Computed values

- N_O in amorphous In-Ga-Zn-O (In:Ga:Zn = 2:1:3), O site with Ga–O = 1.78 Å and Zn–O = 1.88, 1.97 Å before defect formation: DD-PBE0 (remark: a learned potential made the glass; not checked against measurements, and a related check on crystals missed; a single hole may be bound too weakly; one site in one model) correlation energy U 0.36 eV
- interstitial O in amorphous Ga-Zn oxide (Ga:Zn = 1:5), at a site where it rests at charge 0 as a peroxide ion, with O bonded to Ga at 1.93 Å, Zn at 2.03 Å, Zn at 2.18 Å, and O bonded to Zn at 2.07 Å, Ga at 2.25 Å: DD-PBE0 (remark: a learned potential made the glass; not checked against measurements, and a related check on crystals missed; a single hole may be bound too weakly; one site in one model) correlation energy U -0.25 eV
- interstitial O2 in amorphous InGaZnO_x (In:Ga:Zn = 3:2:1), adjacent to a void, where the 0 charge state is a spin-triplet O2 molecule with one O coordinated to In at 2.63 Å and the other to no cation: HISS (remark: a learned potential made the glass; not checked against measurements, and a related check on crystals missed; one site in one model) correlation energy U 1.03 eV
- O_i defect in amorphous In-Ga oxide, cation ratio In:Ga = 3:1, peroxide site, distances for charge 0: r(In–O_a) = 2.20, 2.24 Å, r(Ga–O_b) = 1.89 Å, r(In–O_b) = 2.14 Å: HISS (remark: a learned potential made the glass; not checked against measurements, and a related check on crystals missed; a single hole may be bound too weakly; one site in one model) correlation energy U -0.54 eV
- V_Si near the interface of SiO2 on the polar faces of 4H-SiC, 0.7 Å into the 4H-SiC from interface 1, the Si face, (0001), of 4H-SiC against SiO2, at a site bonded to 3 C + 1 O: DFT-HSE06 (remark: one site in one model; not converged with the cell's size; this method missed its lab check) effective correlation energy U_eff at charge state -3 0.62 eV
- oxygen interstitial (O_i) in a-In-Ga-Zn-O with In:Ga:Zn = 1:1:2, site with a peroxide configuration at q = 0, O–Ga = 1.93 Å and O–In = 2.19 Å on one O, O–In = 2.07 Å and O–Zn = 2.20 Å on the other: HISS (remark: a learned potential made the glass; not checked against measurements, and a related check on crystals missed; a single hole may be bound too weakly; one site in one model) correlation energy U -0.42 eV
- N_O in amorphous In-Ga-Zn-O (In:Ga:Zn = 2:1:1), 4-fold O site, pre-defect distances 1.99/2.02 Å to Zn and 2.15/2.17 Å to In: HISS (remark: a learned potential made the glass; not checked against measurements, and a related check on crystals missed; a single hole may be bound too weakly; one site in one model) correlation energy U 0.76 eV
- amorphous InGaZnO4 with one O atom replaced by N, first shell of the O site before the defect is introduced: Ga at 2.02 Å, In at 2.11, 2.16 and 2.29 Å: HSE06 (relaxed in HSE06) (remark: a learned potential made the glass; not checked against measurements, and a related check on crystals missed; one site in one model; includes a lasting rearrangement of the glass) correlation energy U -0.41 eV
- Si dangling bond back-bonded to three O atoms near the SiO2/Si(001) interface, 3.1 Å from interface 1 on the amorphous SiO2 side: DFT-HSE06 (remark: one site in one model; this method missed its lab check) effective correlation energy U_eff at charge state 0 1.26 eV
- N on O's site in amorphous In-Ga-Zn oxide (In:Ga:Zn = 1:3:2), at an O site originally bonded to Ga at 1.79 Å, Zn at 1.94 Å, Zn at 2.10 Å, In at 2.41 Å: HSE06 (relaxed in HSE06) (remark: a learned potential made the glass; not checked against measurements, and a related check on crystals missed; one site in one model; includes a lasting rearrangement of the glass) correlation energy U -0.21 eV
- peroxo species hosting self-trapped holes (charge state +2) in amorphous In-Ga-Zn-O (cation composition 4:1:1), on atoms within a few Å of an O site at the top of the valence band, originally bonded to Ga at 1.83 Å, Zn at 1.94 Å, Zn at 2.10 Å, In at 2.17 Å: DD-PBE0 (remark: a learned potential made the glass; not checked against measurements, and a related check on crystals missed; a single hole may be bound too weakly; one site in one model; includes a lasting rearrangement of the glass; a lower form of another sort isn't counted) correlation energy U -1.07 eV
- N on O's site in amorphous In-Zn oxide (In:Zn = 1:3), mean over sites: DFT-HSE06 (remark: a learned potential made the glass; not checked against measurements, and a related check on crystals missed; a single hole may be bound too weakly) correlation energy U -0.18 eV
- an interstitial O2 molecule in amorphous In-Ga-Zn oxide (In:Ga:Zn = 1:1:4), at a site beside a void where it rests at charge 0 as a triplet O2 molecule, with O bonded to no metal, and O bonded to no metal: DFT-r2SCAN (remark: a learned potential made the glass; not checked against measurements, and a related check on crystals missed; one site in one model; in a larger cell the conduction band may take its electrons) correlation energy U 0.47 eV
- oxygen interstitial (O_i) in a-In-Ga-Zn-O with In:Ga:Zn = 3:1:1, site relaxing to a peroxide at q = 0, with O–Zn = 1.97 Å and O–Ga = 2.04 Å on one O, O–In = 2.09 and 2.19 Å on the other: DFT-r2SCAN (remark: a learned potential made the glass; not checked against measurements, and a related check on crystals missed; a single hole may be bound too weakly; one site in one model) correlation energy U -1.02 eV
- V_O defect in the interface region of a-HfO2 on a-Al2O3, 5.2 Å deep in the a-HfO2 layer measured from interface 2, bonded to 4 Hf: DFT-HSE06 (remark: one site in one model; a lower structure may be missing; this method missed its lab check) effective correlation energy U_eff at charge state +1 -0.18 eV
- H interstitial near the o-Hf0.5Zr0.5O2(100)/a-SiO2 interface, d = 2.7 Å from interface 2 into a-SiO2, bonding: 1 O (q = +1), 1 Si + 1 Zr (q = -1): TASK (remark: one site in one model; its depth differs with its charge; the same calculation in HSE06 missed its lab check) effective correlation energy U_eff at charge state 0 -4.08 eV
- near-interface Si dangling bond with three N back-bonds at Si3N4 on both polar faces of Al0.25Ga0.75N, amorphous Si3N4 on Al0.25Ga0.75N(000-1) (N face), interface no. 2, 1.0 Å from the interface into the Si3N4: DFT-HSE06 (remark: one site in one model; this method missed its lab check) effective correlation energy U_eff at charge state 0 0.21 eV
- interstitial H near the interface of SiO2 on Si0.75Ge0.25(001) strained to Si, z = 8.3 Å into Si0.75Ge0.25 from interface 1, at charge +1 1 Ge and 1 Si neighbours, at charge -1 1 Si neighbours: HISS (remark: one site in one model; the same calculation in HSE06 missed its lab check) effective correlation energy U_eff at charge state 0 -0.38 eV
- an N vacancy near the interface of SiO2 on Si3N4, 6.2 Å into the amorphous Si3N4 from interface 2, at a site bonded to 3 Si: DFT-HSE06 (remark: one site in one model; this method missed its lab check) effective correlation energy U_eff at charge state -1 0.55 eV, effective correlation energy U_eff at charge state -2 -0.06 eV
- oxygen interstitial (O_i) in a-In-Ga-Zn-O with In:Ga:Zn = 3:1:2, site of a peroxide dumbbell at defect charge 0, one O lying 1.86 Å from Ga and 2.27 Å from In, its partner 2.02 Å from Zn and 2.32 Å from In: DD-PBE0 (remark: a learned potential made the glass; not checked against measurements, and a related check on crystals missed; a single hole may be bound too weakly; one site in one model) correlation energy U -0.95 eV
- O2 as a molecular interstitial in an amorphous oxide with cation composition In:Zn = 5:1, at a site beside a void where it rests at charge 0 as a triplet O2 molecule, with O bonded to In at 2.65 Å, and O bonded to In at 2.54 Å: DFT-HSE06 (remark: a learned potential made the glass; not checked against measurements, and a related check on crystals missed; one site in one model) correlation energy U 1.09 eV
- interstitial O in amorphous In-Ga oxide (In:Ga = 1:5), at a site where it rests at charge 0 as a peroxide ion, with O bonded to Ga at 1.88 Å, In at 2.13 Å, and O bonded to Ga at 1.96 Å, Ga at 1.98 Å: DFT-r2SCAN (remark: a learned potential made the glass; not checked against measurements, and a related check on crystals missed; a single hole may be bound too weakly; one site in one model) correlation energy U 0.05 eV
- an O vacancy near the interface of Al2O3 on cation-terminated In0.5Ga0.5As(001), 0.8 Å into the amorphous Al2O3 from interface 2, the lower cation-terminated (001) face of In0.5Ga0.5As against Al2O3, at a site bonded to 1 Al + 1 Ga + 1 In: TASK (remark: one site in one model; includes a wider rearrangement of the stack; the same calculation in HSE06 missed its lab check) effective correlation energy U_eff at charge state 0 1.31 eV, effective correlation energy U_eff at charge state -1 0.12 eV
- H_i near the Al2O3/4H-SiC(0001) interface, 4.9 Å into the amorphous Al2O3 from interface 1, the Si face, (0001), of 4H-SiC against Al2O3, bonded to 1 O at charge +1, bonded to 2 Al at charge -1: TASK (remark: one site in one model; its depth differs with its charge; the same calculation in HSE06 missed its lab check) effective correlation energy U_eff at charge state 0 -2.93 eV